Computed values

DD-RSH-CAM predicts that the Gd<sub>C</sub> defect in Si<sub>2</sub>CN<sub>4</sub> (Aea2) has a nearest-neighbor Gd-N distance (charge state -1) of 2.01 Å and a distance of the Gd atom from the lattice site, charge -1 of 1.78 Å.